We ran r2SCAN meta-GGA on an O atom (bonded to 1 In, 1 Ga and 2 Zn at 1.87 to 2.27 Å) in am-InGaZnO4 (pristine structure from quench run 7) (remark: such values missed their lab check; a learned potential made the glass) and found that its NQCC C_Q for ¹⁷O is 3.18 MHz and its electric field gradient asymmetry parameter is 0.48.
We ran HSE06 on r²SCAN geometries on an O atom (bonded to 3 In; 2.38 Å from the defect) at interstitial H (charge -1; as a hydroxyl; nearest metals Ga at 2.3 Å, In at 2.5 Å, In at 2.7 Å, In at 2.9 Å and Zn at 3.2 Å) in amorphous InGaZnO_x (In/Ga/Zn molar ratio 2/2/1) (remark: such values missed their lab check; a learned potential made the glass; metals trap two of the electrons, and in HSE06 such forms are almost never as stable as charge +1) and found that its NQCC C_Q for ¹⁷O is 6.17 MHz.
We ran r2SCAN meta-GGA on an O atom (bonded to 2 Ga and 2 Zn; to 2 Ga and 1 Zn without the defect; 2.68 Å from the defect) at interstitial H (charge -1; as a hydroxyl; nearest metals Ga at 2.4 Å, Ga at 2.5 Å, Zn at 2.6 Å, Zn at 2.7 Å and In at 2.8 Å) in amorphous InGaZnO_x (In/Ga/Zn molar ratio 1/3/2) (remark: such values missed their lab check; a learned potential made the glass; metals trap two of the electrons, and in HSE06 such forms are almost never as stable as charge +1) and found that its NQCC C_Q for ¹⁷O is -2.99 MHz and its electric field gradient asymmetry parameter is 0.18.
We ran HSE06 on r²SCAN geometries on an O atom (bonded to 3 In and 1 Ga; to 3 In and 1 Zn without the defect; 3.85 Å from the defect) at an O vacancy holding one H (charge +1; as H on metal; the missing O was bonded to 1 In and 3 Zn; nearest metals Zn at 2.0 Å, Zn at 2.1 Å, Zn at 2.4 Å, In at 2.5 Å and In at 3.0 Å) in amorphous InGaZnO_x (In/Ga/Zn molar ratio 3/1/1) (remark: such values missed their lab check; a learned potential made the glass) and found that its NQCC C_Q for ¹⁷O is -1.54 MHz.
We ran r2SCAN meta-GGA on an O atom (bonded to 3 In and 1 Zn; 3.95 Å from the defect) at an O vacancy holding one H (charge -1; as H on metal; the missing O was bonded to 3 In and 1 Ga; nearest metals In at 1.6 Å, In at 1.7 Å, In at 2.5 Å, In at 3.3 Å and In at 3.4 Å) in amorphous In-Ga-Zn oxide (In:Ga:Zn = 4:1:1) (remark: such values missed their lab check; a learned potential made the glass; it may ionize in a larger cell; metals trap two of the electrons, and in HSE06 such forms are almost never as stable as charge +1) and found that its NQCC C_Q for ¹⁷O is 3.07 MHz and its electric field gradient asymmetry parameter is 0.49.
When an O atom (bonded to 3 In; 3.66 Å from the defect) at interstitial H (charge -1; as a hydroxyl; nearest metals In at 2.5 Å, In at 2.6 Å, In at 2.8 Å, In at 2.8 Å and Zn at 3.4 Å) in amorphous In-Ga-Zn oxide (In:Ga:Zn = 10:1:1) is calculated with LAK on r²SCAN geometries (remark: such values missed their lab check; a learned potential made the glass; it may ionize in a larger cell; metals trap two of the electrons, and in HSE06 such forms are almost never as stable as charge +1), the NQCC C_Q for ¹⁷O is 4.38 MHz.
We ran r2SCAN meta-GGA on an O atom (bonded to 3 In; to 4 In without the defect; 2.82 Å from the defect) at an O vacancy holding one H (charge +1; as H on metal; the missing O was bonded to 3 In; nearest metals In at 2.0 Å, In at 2.2 Å, In at 2.5 Å, In at 3.2 Å and In at 3.7 Å) in amorphous In2O3 (remark: such values missed their lab check; a learned potential made the glass) and found that its NQCC C_Q for ¹⁷O is 4.80 MHz and its electric field gradient asymmetry parameter is 0.32.
We ran r2SCAN meta-GGA on an O atom (bonded to 3 In and 1 Zn at 2.11 to 2.56 Å) in amorphous In-Ga-Zn oxide (In:Ga:Zn = 3:1:2) (defect-free, quenched sample 4) (remark: such values missed their lab check; a learned potential made the glass) and found that its NQCC C_Q for ¹⁷O is 3.86 MHz and its electric field gradient asymmetry parameter is 0.64.
When an O atom (bonded to 1 In and 3 Zn; 3.51 Å from the defect) at interstitial H (charge -1; as H on metal; nearest metals Zn at 1.7 Å, Zn at 1.7 Å, Zn at 2.9 Å, In at 2.9 Å and Zn at 3.1 Å) in amorphous ternary oxide containing indium and zinc in a mole ratio of 1 to 3 is calculated with r2SCAN meta-GGA (remark: such values missed their lab check; a learned potential made the glass; usually not the lowest form at this charge), the NQCC C_Q for ¹⁷O is 3.39 MHz and the electric field gradient asymmetry parameter is 0.21.
We ran HSE06 on r²SCAN geometries on an O atom (bonded to 2 In, 1 Ga and 1 Zn; 3.19 Å from the defect) at an O vacancy (charge 0; the missing O was bonded to 2 In, 1 Ga and 1 Zn; nearest metals In at 1.7 Å, Zn at 1.9 Å, In at 2.5 Å, Ga at 2.6 Å and Zn at 3.5 Å) in amorphous InGaZnO_x (In/Ga/Zn molar ratio 4/2/3) (remark: such values missed their lab check; a learned potential made the glass; it may ionize in a larger cell; the sign means little, as η is near 1) and found that its NQCC C_Q for ¹⁷O is -1.94 MHz.
When an O atom (neighbours Ga at 1.86 Å (which has 5 O), In at 2.24 Å (5 O), In at 2.26 Å (5 O), In at 2.36 Å (6 O); 2.53 Å from the defect) at an O vacancy holding one H (charge +1; as H on metal; the missing O was bonded to 1 In and 2 Ga; nearest metals Ga at 1.9 Å, In at 2.0 Å, Ga at 2.9 Å, In at 3.1 Å and Zn at 3.3 Å) in amorphous InGaZnO_x (In/Ga/Zn molar ratio 1/2/1) is calculated with r2SCAN meta-GGA (remark: such values missed their lab check; a learned potential made the glass; includes a lasting rearrangement of the glass), the NQCC C_Q for ¹⁷O is 1.91 MHz and the electric field gradient asymmetry parameter is 0.58.
We ran HSE06 on r²SCAN geometries on an O atom (bonded to 3 In at 2.05 to 2.12 Å) in amorphous InGaZnO_x (In/Ga/Zn molar ratio 5/1/3) (pristine structure from quench run 3) (remark: such values missed their lab check; a learned potential made the glass) and found that its NQCC C_Q for ¹⁷O is 4.83 MHz.